tetragonal AgHg2InSe4 (space group I-42m), neutral native selenium interstitial, 32-site supercell, all Δμ = 0 relative to the elemental phases
functional: HSE
remark: doubtful: it includes the strain energy of another functional's geometry
E_f: 1.52 eV

tetragonal Hf3TiPd2 (space group P4mm), neutral palladium vacancy (8-fold site), 24-site supercell, all Δμ = 0 relative to the elemental phases
functional: r²SCAN
E_f: 2.49 eV

trigonal Sr3Ta2TiO9 (space group P-3m1), neutral tantalum vacancy, 30-site supercell, all Δμ = 0 relative to the elemental phases
functional: vdW-DF-cx
remark: doubtful: it includes the strain energy of another functional's geometry
E_f: 5.51 eV

orthorhombic Ti10Ge3Si3 (space group Amm2), neutral titanium vacancy (next to 2 Ge, 3 Si and 10 Ti), 32-site supercell, all Δμ = 0 relative to the elemental phases
functional: PET-MAD-S 1.6 (machine-learned potential)
E_f: 3.24 eV

Be2Hg5Te7 (space group Cm), neutral Te vacancy (site 1 of 7), 42-atom cell, from the pure elements
functional: HSE
remark: doubtful: it includes the strain energy of another functional's geometry
E_f: 1.58 eV

trigonal Ta2W2SSe7 (space group P3m1), neutral tantalum vacancy (site 1 of 2), 48-site supercell, all Δμ = 0 relative to the elemental phases
functional: r²SCAN+D3(BJ)
E_f: 4.10 eV

MgY2Cu2 (space group P4/mbm), neutral Y interstitial, 30-atom cell, from the pure elements
functional: MS1
remark: doubtful: it includes the strain energy of another functional's geometry
E_f: 2.13 eV

monoclinic MgZrNb2O8 (space group C2), neutral magnesium on the niobium site (site 1 of 2), 24-site supercell, all Δμ = 0 relative to the elemental phases
functional: GGA-PBEsol
E_f: 7.76 eV

monoclinic HfSn3O8 (space group Cm), neutral oxygen vacancy (site 6 of 8), 36-site supercell, all Δμ = 0 relative to the elemental phases
functional: SevenNet-l3i5+D3(BJ) (machine-learned potential)
E_f: 4.29 eV

YSc3In2N6 (space group P2/m), neutral N vacancy (next to 4 In and 2 Sc), 24-atom cell, from the pure elements
functional: AM05
remark: doubtful: it includes the strain energy of another functional's geometry
E_f: 1.87 eV

rhombohedral Ti2GaC (space group R-3m), neutral titanium on the gallium site, 28-site supercell, all Δμ = 0 relative to the elemental phases
functional: GGA-PBEsol
E_f: 1.58 eV

tetragonal GaBAs2 (space group I-42d), neutral native gallium interstitial, 64-site supercell, all Δμ = 0 relative to the elemental phases
functional: GGA-PBEsol
remark: doubtful
E_f: 4.12 eV

monoclinic La4B2N5 (space group C2/m), neutral native nitrogen interstitial, 33-site supercell, all Δμ = 0 relative to the elemental phases
functional: GGA-PBEsol
E_f: 0.04 eV

monoclinic Co6PtNi2Al3 (space group C2/m), neutral cobalt vacancy (next to 4 Al, 4 Co, 3 Ni and 1 Pt), 24-site supercell, all Δμ = 0 relative to the elemental phases
functional: GGA-PBEsol
E_f: 1.27 eV

Ga2BN3 (space group Imm2), neutral N vacancy (next to 1 B), 30-atom cell, from the pure elements
functional: DFT-LDA
remark: doubtful: it includes the strain energy of another functional's geometry
E_f: 3.70 eV

Sc4HfN4 (space group R-3m), neutral N vacancy (next to 3 Hf and 3 Sc), 36-atom cell, from the pure elements
functional: r²SCAN+SOC
remark: doubtful: it includes the strain energy of another functional's geometry
E_f: 4.39 eV

tetragonal Y2NiAl8 (space group P4/mmm), neutral nickel on the aluminum site (site 3 of 3), 33-site supercell, all Δμ = 0 relative to the elemental phases
functional: MACE-MPA-0 (machine-learned potential)
E_f: 0.39 eV

tetragonal Zr2TiAu (space group P4/mmm), neutral zirconium vacancy, 32-site supercell, all Δμ = 0 relative to the elemental phases
functional: GGA-PBEsol
E_f: 2.42 eV

orthorhombic YSc6N7 (space group Immm), neutral scandium vacancy (site 2 of 3), 28-site supercell, all Δμ = 0 relative to the elemental phases
functional: HSE
remark: doubtful: it includes the strain energy of another functional's geometry
E_f: 11.84 eV

rhombohedral Ga4P3As (space group R3m), neutral gallium vacancy (site 5 of 8), 48-site supercell, all Δμ = 0 relative to the elemental phases
functional: PET-OMat-S (machine-learned potential)
E_f: 4.08 eV

Zr5Ti3N8 (space group P2/m), neutral Zr-on-Ti antisite (site 2 of 3), 32-atom cell, from the pure elements
functional: GGA-PBEsol
E_f: -0.01 eV

monoclinic Ba4In2O (space group P21/m), neutral oxygen vacancy, 28-site supercell, all Δμ = 0 relative to the elemental phases
functional: r²SCAN+D3(BJ)
remark: doubtful: it includes the strain energy of another functional's geometry
E_f: 5.81 eV

tetragonal BPSe4 (space group I-4), neutral selenium on the boron site, 30-site supercell, all Δμ = 0 relative to the elemental phases
functional: r²SCAN
E_f: 2.89 eV

orthorhombic SrMgAgAl2 (space group Imm2), neutral magnesium on the strontium site, 25-site supercell, all Δμ = 0 relative to the elemental phases
functional: r²SCAN+D3(BJ)
E_f: 1.89 eV